{"formula": "barium lanthanum gallium sulfide (Ba₂LaGaS₅)", "sg": "P1̄, no. 2", "xc": "r2SCAN+rVV10", "E_form [eV per atom]": -2.09}